Relaxed structures from a DFT study of the aqueous cleavage of the Ge-O bond of Ge(OH)3-OGe(OH)3 (a cluster model of GeO2) by H3PO4; 3 further explicit waters

They can include metastable forms and fragments. Learned potentials proposed many of the starting structures.

An intermediate (2 Ge, 15 H, 14 O and 1 P atoms, singlet), relaxed in B3LYP-D4 in a continuum of water:
32
pbc="F F F"
O 0.314 -2.094 -3.04
Ge 0.413 -2.177 -1.287
O 1.919 -1.465 -0.671
O 0.253 -3.888 -0.876
O -0.984 -1.257 -0.602
Ge -1.437 0.803 -0.996
O -3.132 0.273 -1.027
O -1.74 2.59 -1.213
O -0.326 0.511 -2.368
O 0.799 2.627 1.841
P 0.644 1.168 1.319
O -0.776 1.071 0.672
O 1.71 1.036 0.167
O 0.81 0.164 2.41
O -1.178 -1.741 1.947
O 2.348 -2.059 1.866
O -0.238 4.318 0.225
H 0.079 -1.171 -3.27
H 2.15 -1.796 0.252
H 0.559 -4.091 0.024
H -3.195 -0.695 -0.972
H -0.833 4.94 0.672
H -0.087 1.345 -2.805
H -0.472 -1.131 2.261
H -0.864 -2.633 2.163
H 1.811 0.112 -0.22
H -1.119 -1.479 0.384
H -2.133 2.817 -2.07
H 3.265 -1.941 2.157
H 1.867 -1.254 2.176
H -0.825 3.747 -0.34
H 0.398 3.35 1.222

The products' complex (2 Ge, 15 H, 14 O and 1 P atoms, singlet), relaxed in B3LYP-D4 in a continuum of water:
32
pbc="F F F"
O -3.534 1.045 2.021
Ge -2.557 -0.062 1.042
O -1.2 -0.77 1.958
O -3.544 -1.416 0.482
O -2.015 0.978 -0.293
Ge 1.156 1.825 0.796
O -0.062 2.834 0.037
O 2.756 2.57 0.691
O 0.721 1.242 2.415
O 2.174 -0.028 -2.369
P 1.134 -0.532 -1.325
O 1.402 0.241 0.015
O 1.525 -2.009 -0.997
O -0.269 -0.389 -1.817
O 4.129 1.335 -1.427
O -0.202 -3.022 0.608
O -1.993 -2.533 -1.466
H -3.831 0.646 2.855
H -0.53 -0.095 2.214
H -3.081 -1.893 -0.253
H -0.901 2.307 -0.054
H 3.744 1.875 -0.7
H 0.431 1.947 3.018
H 2.981 0.5 -2.007
H 4.469 1.974 -2.073
H 0.878 -2.459 -0.33
H -1.418 0.477 -0.912
H 2.751 3.539 0.784
H -0.923 -3.106 -0.054
H -0.489 -2.261 1.165
H -2.302 -2.965 -2.276
H -1.401 -1.796 -1.746

An intermediate (2 Ge, 15 H, 14 O and 1 P atoms, singlet), relaxed in B3LYP-D4 in a continuum of water:
32
pbc="F F F"
O 0.998 1.18 -2.72
Ge 1.559 -0.028 -1.556
O 2.26 -1.427 -2.402
O 2.89 0.499 -0.525
O 0.149 -0.577 -0.628
Ge -0.351 -0.451 1.066
O 0.687 0.308 2.305
O 0.596 -2.281 1.366
O -1.872 -1.292 1.484
O -2.502 1.384 -1.325
P -1.601 2.115 -0.28
O -0.391 2.712 -0.921
O -2.57 3.233 0.311
O -1.307 1.167 0.902
O 1.796 2.539 0.899
O 2.509 -3.136 -0.189
O -3.782 -0.643 -0.399
H 0.447 1.834 -2.219
H 1.69 -1.77 -3.11
H 2.472 -2.685 -1.063
H 1.406 -0.275 2.597
H 0.831 -2.541 2.273
H -1.723 -2.242 1.62
H -3.059 0.6 -0.966
H 2.608 1.287 0.015
H -2.141 3.859 0.919
H 1.063 2.713 0.269
H 1.406 1.911 1.542
H 1.35 -2.574 0.752
H 2.377 -4.078 -0.379
H -4.614 -0.399 0.038
H -3.181 -0.942 0.326
